Calculations on Ta (Im3̄m, #229) with r2SCAN+SOC yield a density of states within about 0.2 eV of the Fermi level of 1.311 states/eV per atom and a mean Fermi velocity of 5.917 10⁵ m/s.
Calculations on a thin film exposing the (100) face of CoGe₂ (~7 Å thick, outermost Co replaced by Ir) with hybrid DFT (HSE06) yield a density of states within about 0.2 eV of the Fermi level of 0.354 states/eV per atom.
With WC, we obtain for La₆Co₂N (010) (C2/m, #12) (7.7-Å-thick slab) a density of states within about 0.2 eV of the Fermi level of 1.102 states/eV per atom.
Calculations on Hf₆PdGa₂ (101̄0) (P6̄2m, #189) (6.7-Å-thick slab) with r2SCAN+SOC yield a density of states within about 0.2 eV of the Fermi level of 1.067 states/eV per atom.